compound	symmetry	case	method	remark	result	expt.
Ca2Ir2GaAl	C2/c	(001) surface, 8.3 Å film	r²SCAN+D3(BJ)+SOC	-	density of states within about 0.2 eV of the Fermi level 0.513 states/eV per atom	-
orthorhombic GeSi5	Pmn21	nitrogen substitutional on germanium, 1 in 4	SCAN+rVV10	-	computed gap between filled and empty levels 0.000 eV	-
hexagonal Ga2Ni3Y	P6/mmm	-	r²SCAN+rVV10	-	density of states within about 0.4 eV of the Fermi level 0.514 states/eV per atom	-
rhombohedral Au4LaMg2Zn	R-3m	-	GGA-PBEsol	-	volume 19.6 Å³/atom	-
monoclinic O4PtRu	P21/c	-	TM	doubtful: it includes the strain energy of another functional's geometry	energy of formation -0.80 eV/atom	-
monoclinic CuHgInTe3 (010)	Cm	8.9 Å film	r²SCAN	-	ionization energy 4.89 eV	-
tetragonal Al3Mn	P42/mnm	-	HSE	doubtful: it includes the strain energy of another functional's geometry	energy of formation 0.12 eV/atom	Al3Mn (phase not stated): formation enthalpy = -15.3 kcal/mol (298 K)
RuWO5	Pmma	(100) surface, 7.7 Å film	HSE03	-	density of states within about 0.2 eV of the Fermi level 0.303 states/eV per atom	-
orthorhombic MoSe6Te2W3	Imm2	-	GGA-PBEsol	-	computed widest gap near the Fermi level 0.853 eV; computed gap between filled and empty levels 0.853 eV	-
Ruddlesden–Popper Sr3V2O7	I4/mmm	-	HSE	-	density of states within about 0.4 eV of the Fermi level 0.236 states/eV per atom	-
monoclinic CaPtSi (010)	P21/c	11.5 Å film	r²SCAN	-	surface energy 1.13 J/m2	-
monoclinic HfMoPt4Si6	Pm	neutral interstitial oxygen atom, 24-atom cell	DFT-LDA	-	density of states within about 0.4 eV of the Fermi level 0.245 states/eV per atom	-
tetragonal O4PtTi	I41md	phosphorus substitutional on oxygen (next to 2 Pt and 1 Ti), 1 in 24	r²SCAN+D3(BJ)-ATM	-	substitution energy 3.69 eV	-
monoclinic CoGeZr2 (110)	P21/m	9.0 Å film	WC	-	computed band gap 0.00 eV	-
monoclinic OsSbTe (001)	P21/c	9.2 Å film	r²SCAN	-	mean distance to the nearest neighbour 2.564 Å; distance between the film's outermost nuclei 7.212 Å; shortest distance between two atoms 2.512 Å	-
trigonal HfMo3Se2Te6	P3m1	bromine substitutional on tellurium (site 6 of 6), 1 in 24	optB88-vdW	doubtful: it includes the strain energy of another functional's geometry	substitution energy -1.52 eV	-